First-principles data

Crystal  Space group  Case  Functional  Result
manganese disulphide  #58  uniaxial [100] strain of -1.5%  DFT-PBEsol  longest S–X distance (X = first-shell neighbor) 2.304 angstrom; mean ε_trans 0.417 %
zirconium tin sulfide ZrSn₂S₆  #12  -1.5% isotropic strain within the (001) plane  r2SCAN+D3(BJ)  longest S–X distance (X = first-shell neighbor) 2.591 angstrom; strain perpendicular to the (001) plane 1.001 %
Pb₆S₅Se  #12  -1.5% isotropic strain within the (100) plane  DFT-PBEsol  longest S–X distance (X = first-shell neighbor) 2.974 angstrom; strain perpendicular to the (100) plane 1.178 %
bismuth disulfide  #12  +1% isotropic strain within the (001) plane  PBE+D3(BJ)  longest S–X distance (X = first-shell neighbor) 2.839 angstrom; strain perpendicular to the (001) plane -0.709 %
CdZn5S6  Cm  +2.4% biaxial strain in the (100) plane  DFT-PBE  longest S–X distance (X = first-shell neighbor) 2.567 angstrom; strain perpendicular to the (100) plane -1.917 %
BaVO₂S  #25  uniaxial [010] strain of +2.25%  DFT-PBEsol  longest S–X distance (X = first-shell neighbor) 2.365 angstrom
titanium tin sulfide TiSnS₄  #8  -3% isotropic strain within the (100) plane  r2SCAN+D3(BJ)  longest S–X distance (X = first-shell neighbor) 2.574 angstrom; strain perpendicular to the (100) plane 1.847 %
Mo₂SbS₂  #11  -3% isotropic strain within the (001) plane  DFT-PBEsol  longest S–X distance (X = first-shell neighbor) 2.539 angstrom; strain perpendicular to the (001) plane 2.938 %
Cd2ZnS3  C2  +1% biaxial strain in the (001) plane  DFT-PBEsol  longest S–X distance (X = first-shell neighbor) 2.530 angstrom; strain perpendicular to the (001) plane -1.200 %
mercury zinc gallium sulfide HgZnGa₄S₈  #5  P = 3 GPa  DFT-PBE  longest S–X distance (X = first-shell neighbor) 2.532 angstrom; relative change in volume ΔV/V0 -6.201 %
Pb₂SSe  #12  +2% isotropic strain within the (001) plane  DFT-r2SCAN  longest S–X distance (X = first-shell neighbor) 3.049 angstrom; strain perpendicular to the (001) plane -1.443 %
sodium silver sulfide Na₃AgS₂  #72  +0.5% isotropic strain within the (001) plane  DFT-PBEsol  longest S–X distance (X = first-shell neighbor) 2.360 angstrom; strain perpendicular to the (001) plane -0.502 %